Si migration along the Si¹⁺–Si¹⁺–O path at the Si(110)/SiO2 interface under -0.1% strain (model A, entry 61, Si–Si = 2.31 Å, ∠Si–O–Si = 150°) was studied in r2SCAN (VASP, on a learned potential's structure), where its formation energy with respect to the atom in crystalline silicon equals 4.42 eV and its total-energy change for the migration step equals -2.19 eV.
Pt hopping along Si³⁺-O-Si³⁺ at a Si(110)/SiO2 interface, model B (across 28: Si-O-Si 139°) at +2.0% strain was studied in HSE06, where its formation energy with respect to the atom in crystalline silicon equals 2.62 eV.
P hopping along O-Si⁴⁺-O in amorphous SiO2, model D (around 128: Si-O-Si 150° and 133°) was studied in HSE06, where its formation energy with respect to the atom in crystalline silicon equals 4.53 eV, its total-energy change for the migration step equals -1.85 eV and its energy barrier for the hop equals 1.90 eV.
migration of fluorine via Si⁰–Si³⁺–O in model H of the thick SiO2/Si(001) interface (entry 22: d(Si–Si) = 2.42 Å, ∠Si–O–Si = 142°) was studied in HSE06 (CP2K, on relaxed structures, arrangements: 3), where its formation energy with respect to the atom in crystalline silicon equals -1.81 eV.
H migration along the Si⁰-Si³⁺-O path at the Si(110)/SiO2 interface (model H, entry 52, Si-Si bond length 2.31 Å, Si-O-Si angle 146°) was studied in HSE06, where its formation energy with respect to the atom in crystalline silicon equals -0.24 eV, its total-energy change for the migration step equals 0.510 eV and its energy barrier for the hop equals 1.15 eV.
Within HSE06 (CP2K, on a learned potential's structure, spin orbit: False), Ga hopping along Si²⁺-O-Si²⁺ at a thick Si(001)/SiO2 interface, model E (across 19: Si-O-Si 150°) is found to have a formation energy with respect to the atom in crystalline silicon of 3.53 eV.
Within PET-MAD (a learned potential, repeats: 2x2x1), S migration along the Si¹⁺–O–Si⁴⁺ path at the Si(110)/SiO2 interface (model C, crossing 10, ∠Si–O–Si = 135°) is found to have a formation energy with respect to the atom in crystalline silicon of 1.53 eV.
the antimony jump along Si(IV)-O-Si(IV) in amorphous SiO2 model A (across bridge 1, Si-O-Si bond angle of 119°) was studied in HSE06, where its formation energy with respect to the atom in crystalline silicon equals 3.41 eV, its total-energy change for the migration step equals -0.300 eV and its energy barrier for the hop equals 0.29 eV.
Within HSE06, the interfacial O-Si⁴⁺-O hop of Ge in Si(110)/SiO2 (model D, site 9, θ(Si-O-Si) = 127°, 125°) is found to have a formation energy with respect to the atom in crystalline silicon of 4.31 eV, a total-energy change for the migration step of -1.12 eV and an energy barrier for the hop of 1.16 eV.
the Si(001)/SiO2 interface (model A, +4.0% strain) with C hopping along the O–Si⁴⁺–O segment around site 30 (Si–O–Si bond angles: 161°, 154°) was studied in r2SCAN (CP2K, relaxed, mesh: 1), where its formation energy with respect to the atom in crystalline silicon equals 3.80 eV.
Si hopping along Si⁰-C(for Si¹⁺)-O at a Si(110)/SiO2 interface, model G (entry 55: Si-Si 2.34 Å, Si-O-Si 150°) at +1.0% strain was studied in r2SCAN (VASP, on a learned potential's structure, mesh: 2), where its formation energy with respect to the atom in crystalline silicon equals 2.72 eV.